First-principles data

Cd2Sn2AsP3 (space group C2) | HSE06 hybrid DFT | calculated least direct gap 0.91 eV
Lu3TaO7 (space group C2221) | r2SCANh | electronic permittivity 4.09 | lowest optical vibration at Γ 67 cm⁻¹ | highest vibration at Γ, with the longitudinal shift 927 cm⁻¹
cubic GaIn7P8 (space group F-43m) | r2SCAN+rVV10 | shear modulus 36 GPa | Young's modulus 92 GPa
orthorhombic Al2InP3 (space group Imm2) | r2SCAN meta-GGA | bulk modulus 83 GPa
La5InTe4 (space group I4/m) | DFT (PBEsol) | shear modulus 27 GPa | Young's modulus 70 GPa
orthorhombic cesium ruthenate (space group Pnma) | Boltzmann equation in r2SCAN | mean width of the phonons, as a share of their frequency, in r2SCAN at 300 K 46.9 %
Ba4O3 (space group R-3m) | optB86b-vdW | density 5.54 g/cm³ | energy above competing phases 46 meV/atom | states at Fermi level 0.42 per eV per atom
LiCuO (space group I4/mmm), temperature: 300, carriers: holes, doping: 19 | r2SCAN meta-GGA | ratio of the best axis's peak power factor with holes at 300 K by AMSET to the worst axis's at that doping 3.0 | peak figure of merit with holes at 300 K for an assumed lattice 0.08 | holes' deformation potential 0.6 eV | electronic permittivity, as AMSET was given it 5.5 | static permittivity, as AMSET was given it 7.9 | polar phonon's effective energy 66 meV